* α-cristobalite SiO2(101) surface with 4.9 single silanol groups per nm², band of the bend of OH bonded to Hf and Si (one mode per cell) at the reacting site before the step O-HfCl3* + glycol → O-HfCl2(OCH2CH2OH)* + HCl (earlier: HfCl4 binds at O-H and loses Cl as HCl), 1.6 nm² cell: r2SCAN+rVV10 (remark: not checked against measurements) IR band intensity per simulation cell (electric field along the surface normal) 140 km/mol